According to DFT-LDA, wurtzite GaN with Mg on 8.33% of the cation sites and Hf on 8.33% of the cation sites ((0001) film at -2% biaxial strain, one quasi-random Ga40Mg4Hf4N48 cell) (remark: not checked against measurements) has a static dielectric constant in the c-plane, strain-clamped of 9.70 and a low-frequency dielectric constant for E ∥ c, clamped cell of 11.54. At the HSE06 hybrid DFT level, Li/Ti co-substituted wurtzite AlN with cation-site fractions of 2.08% Li and 4.17% Ti (stress-free, one quasi-random Al45Ti2LiN48 cell) shows a static dielectric constant in the c-plane, strain-clamped of 8.12 and a low-frequency dielectric constant for E ∥ c, clamped cell of 9.88. According to r2SCAN meta-GGA, wurtzite AlN with Zn on 4.17% of the cation sites and Sn on 4.17% of the cation sites (stress-free, one quasi-random Al44Zn2Sn2N48 cell) has a static dielectric constant in the c-plane, strain-clamped of 8.08 and a low-frequency dielectric constant for E ∥ c, clamped cell of 9.53. At the r2SCAN meta-GGA level, Mg/Si co-substituted wurtzite AlN with cation-site fractions of 16.7% Mg and 16.7% Si ((0001) film at +1% biaxial strain, one quasi-random Al32Mg8Si8N48 cell) (remark: not checked against measurements) shows a static dielectric constant in the c-plane, strain-clamped of 8.33 and a low-frequency dielectric constant for E ∥ c, clamped cell of 9.58. According to DFT-LDA, wurtzite AlN with Sc on 16.7% of the cation sites ((0001) film at -3% biaxial strain, one quasi-random Al40Sc8N48 cell) (remark: not checked against measurements) has a static dielectric constant in the c-plane, strain-clamped of 8.69 and a low-frequency dielectric constant for E ∥ c, clamped cell of 10.27. At the r2SCAN meta-GGA level, Mg/Zr co-substituted wurtzite GaN with cation-site fractions of 25% Mg and 25% Zr (stress-free, one quasi-random Ga24Mg12Zr12N48 cell) (remark: not checked against measurements) shows a static dielectric constant in the c-plane, strain-clamped of 11.06 and a low-frequency dielectric constant for E ∥ c, clamped cell of 15.48. According to DFT (PBEsol), cation-deficient wurtzite Zn0.67Mg0.33O with 6.25% of cation sites vacant to compensate Y on 12.5% of cation sites (stress-free, one quasi-random Zn23Mg16Y6O48 cell) (remark: not checked against measurements) has a static dielectric constant in the c-plane, strain-clamped of 8.68 and a low-frequency dielectric constant for E ∥ c, clamped cell of 12.26. At the DFT (PBEsol) level, w-Al0.67Sc0.33N:Gd with Gd at 16.7% of cation sites (stress-free, one quasi-random Al24Sc16Gd8N48 cell) shows a static dielectric constant in the c-plane, strain-clamped of 11.46 and a low-frequency dielectric constant for E ∥ c, clamped cell of 16.59. According to DFT-LDA, Mg/Hf co-substituted wurtzite GaN with cation-site fractions of 25% Mg and 25% Hf (stress-free, one quasi-random Ga24Mg12Hf12N48 cell) (remark: not checked against measurements) has a static dielectric constant in the c-plane, strain-clamped of 10.61 and a low-frequency dielectric constant for E ∥ c, clamped cell of 14.44. According to r2SCAN+rVV10, Ca/Si co-substituted wurtzite AlN with cation-site fractions of 16.7% Ca and 16.7% Si ((0001) film at +1% biaxial strain, one quasi-random Al32Ca8Si8N48 cell) (remark: not checked against measurements) has a static dielectric constant in the c-plane, strain-clamped of 9.38 and a low-frequency dielectric constant for E ∥ c, clamped cell of 10.79. At the DFT-LDA level, Ca/Zr co-substituted wurtzite AlN with cation-site fractions of 8.33% Ca and 8.33% Zr ((0001) film at -1% biaxial strain, one quasi-random Al40Ca4Zr4N48 cell) (remark: not checked against measurements) shows a static dielectric constant in the c-plane, strain-clamped of 9.28 and a low-frequency dielectric constant for E ∥ c, clamped cell of 11.50. According to DFT-LDA, wurtzite Zn0.67Mg0.33O with Ca on 8.33% of the cation sites (stress-free, one quasi-random Zn28Mg16Ca4O48 cell) (remark: not checked against measurements) has a static dielectric constant in the c-plane, strain-clamped of 7.50 and a low-frequency dielectric constant for E ∥ c, clamped cell of 8.73. At the DFT-LDA level, w-Al0.67Sc0.33N:La with La at 16.7% of cation sites ((0001) film at 0% biaxial strain, one quasi-random Al24Sc16La8N48 cell) (remark: not checked against measurements) shows a static dielectric constant in the c-plane, strain-clamped of 14.16 and a low-frequency dielectric constant for E ∥ c, clamped cell of 17.50. At the r2SCAN meta-GGA level, wurtzite AlN with Mg on 33.3% of the cation sites and Ta on 16.7% of the cation sites (stress-free, one quasi-random Al24Mg16Ta8N48 cell) shows a static dielectric constant in the c-plane, strain-clamped of 9.21 and a low-frequency dielectric constant for E ∥ c, clamped cell of 12.66. At the DFT-LDA level, cation-deficient wurtzite Al0.67Sc0.33N with 4.17% of cation sites vacant to compensate Hf on 12.5% of cation sites (stress-free, one quasi-random Al24Sc16Hf6N48 cell) shows a static dielectric constant in the c-plane, strain-clamped of 10.70 and a low-frequency dielectric constant for E ∥ c, clamped cell of 22.88. According to r2SCAN+rVV10, wurtzite AlN with Lu on 16.7% of the cation sites ((0001) film at -2% biaxial strain, one quasi-random Al40Lu8N48 cell) (remark: not checked against measurements) has a static dielectric constant in the c-plane, strain-clamped of 8.38 and a low-frequency dielectric constant for E ∥ c, clamped cell of 10.05. According to DFT (PBEsol), Ca/Zr co-substituted wurtzite GaN with cation-site fractions of 8.33% Ca and 8.33% Zr (stress-free, one quasi-random Ga40Ca4Zr4N48 cell) (remark: not checked against measurements) has a static dielectric constant in the c-plane, strain-clamped of 11.22 and a low-frequency dielectric constant for E ∥ c, clamped cell of 13.44. According to DFT (PBEsol), w-GaN:Sc with Sc at 16.7% of cation sites ((0001) film at -3% biaxial strain, one quasi-random Ga40Sc8N48 cell) (remark: not checked against measurements) has a static dielectric constant in the c-plane, strain-clamped of 10.16 and a low-frequency dielectric constant for E ∥ c, clamped cell of 11.52. At the DFT (PBEsol) level, w-GaN:Sb with Sb at 25% of cation sites (stress-free, one quasi-random Ga36Sb12N48 cell) (remark: not checked against measurements; the gap is narrow, which makes responses unsure) shows a static dielectric constant in the c-plane, strain-clamped of 23.80 and a low-frequency dielectric constant for E ∥ c, clamped cell of 21.13. According to HSE06 hybrid DFT, wurtzite-type Al0.67Sc0.33N doped with zinc on 4.17% of the cation sites and oxygen on 4.17% of the anion sites (stress-free, one quasi-random Al30Sc16Zn2N46O2 cell) has a static dielectric constant in the c-plane, strain-clamped of 9.25 and a low-frequency dielectric constant for E ∥ c, clamped cell of 14.29. At the r2SCAN+rVV10 level, wurtzite-type AlN doped with hafnium on 2.08% of the cation sites and carbon on 2.08% of the anion sites (stress-free, one quasi-random Al47HfCN47 cell) shows a static dielectric constant in the c-plane, strain-clamped of 7.96 and a low-frequency dielectric constant for E ∥ c, clamped cell of 10.16. At the r2SCAN meta-GGA level, wurtzite AlN with B on 4.17% of the cation sites and Gd on 4.17% of the cation sites (stress-free, one quasi-random Al44B2Gd2N48 cell) shows a static dielectric constant in the c-plane, strain-clamped of 8.60 and a low-frequency dielectric constant for E ∥ c, clamped cell of 9.83. According to HSE06 hybrid DFT, Sr/Si co-substituted wurtzite GaN with cation-site fractions of 4.17% Sr and 4.17% Si (stress-free, one quasi-random Ga44Sr2Si2N48 cell) (remark: not checked against measurements) has a static dielectric constant in the c-plane, strain-clamped of 9.60 and a low-frequency dielectric constant for E ∥ c, clamped cell of 10.66. According to DFT-LDA, cation-deficient wurtzite Al0.75Sc0.25N with 2.08% of cation sites vacant to compensate Si on 6.25% of cation sites ((0001) film at -1% biaxial strain, one quasi-random Al32Sc12Si3N48 cell) (remark: not checked against measurements) has a static dielectric constant in the c-plane, strain-clamped of 9.53 and a low-frequency dielectric constant for E ∥ c, clamped cell of 12.41. At the HSE06 hybrid DFT level, wurtzite AlN with Be on 12.5% of the cation sites and Ge on 12.5% of the cation sites (stress-free, one quasi-random Al36Be6Ge6N48 cell) shows a static dielectric constant in the c-plane, strain-clamped of 8.48 and a low-frequency dielectric constant for E ∥ c, clamped cell of 9.89. According to DFT (PBEsol), cation-deficient wurtzite Zn0.67Mg0.33O with 4.17% of cation sites vacant to compensate Sn on 4.17% of cation sites (stress-free, one quasi-random Zn28Mg16Sn2O48 cell) (remark: not checked against measurements) has a static dielectric constant in the c-plane, strain-clamped of 8.00 and a low-frequency dielectric constant for E ∥ c, clamped cell of 11.55. According to DFT-LDA, Mg/Hf co-substituted wurtzite AlN with cation-site fractions of 16.7% Mg and 16.7% Hf ((0001) film at -1% biaxial strain, one quasi-random Al32Mg8Hf8N48 cell) (remark: not checked against measurements) has a static dielectric constant in the c-plane, strain-clamped of 9.21 and a low-frequency dielectric constant for E ∥ c, clamped cell of 12.01. According to DFT-LDA, Ca/Hf co-substituted wurtzite GaN with cation-site fractions of 16.7% Ca and 16.7% Hf ((0001) film at 0% biaxial strain, one quasi-random Ga32Ca8Hf8N48 cell) (remark: not checked against measurements) has a static dielectric constant in the c-plane, strain-clamped of 11.35 and a low-frequency dielectric constant for E ∥ c, clamped cell of 13.69. At the DFT-LDA level, w-GaN:Dy with Dy at 8.33% of cation sites (stress-free, one quasi-random Ga44Dy4N48 cell) (remark: not checked against measurements) shows a static dielectric constant in the c-plane, strain-clamped of 10.27 and a low-frequency dielectric constant for E ∥ c, clamped cell of 11.68. At the r2SCAN meta-GGA level, Na/Ga co-substituted wurtzite ZnO with cation-site fractions of 25% Na and 25% Ga (stress-free, one quasi-random Zn24Na12Ga12O48 cell) (remark: not checked against measurements; the gap is narrow, which makes responses unsure) shows a static dielectric constant in the c-plane, strain-clamped of 9.09 and a low-frequency dielectric constant for E ∥ c, clamped cell of 9.29. At the DFT (PBEsol) level, cation-deficient wurtzite AlN with 2.08% of cation sites vacant to compensate Hf on 6.25% of cation sites ((0001) film at -1% biaxial strain, one quasi-random Al44Hf3N48 cell) (remark: not checked against measurements) shows a static dielectric constant in the c-plane, strain-clamped of 8.68 and a low-frequency dielectric constant for E ∥ c, clamped cell of 10.49. At the r2SCAN+rVV10 level, wurtzite Al0.75Sc0.25N with Be on 6.25% of the cation sites and compensating vacancies on 2.08% of the N sites (stress-free, one quasi-random Al33Sc12Be3N47 cell) shows a static dielectric constant in the c-plane, strain-clamped of 9.55 and a low-frequency dielectric constant for E ∥ c, clamped cell of 11.77.